Computed values

[HSE06] ScAlO3 (space group #155): theoretical minimum vertical band gap = 6.433 eV
[HLE17] Hf4TiS6Se4 (space group #156), -0.5% uniaxial strain parallel to [1-100]: theoretical minimum vertical band gap = 0.447 eV
[LDA] CuNCO (space group P21/m): theoretical minimum vertical band gap = 2.831 eV
[GW (G0W0@r2SCAN)] Mn2GeTe4 (space group #121): theoretical minimum vertical band gap = 1.327 eV
[PBEsol] LaTaO4 (space group #88), +2.4% equibiaxial strain in (001): theoretical minimum vertical band gap = 4.625 eV
[PBEsol] LuTaSe4 (space group #13), ε = -3% along [010], all other strain components zero: theoretical minimum vertical band gap = 0.577 eV
[OFR2] Mg2Zn3O5 (space group #160): theoretical minimum vertical band gap = 1.344 eV [observed: Zn0.6Mg0.4O (alloy, wurtzite, P63mc): optical gap 4.35 eV (film, 298 K, approximate, excitonic absorption edge, barrier layers, optical transmittance)]
[vdW-DF-cx] Ca2VAsO7 (space group #8), ε = +1% along [100], all other strain components zero: theoretical minimum vertical band gap = 3.728 eV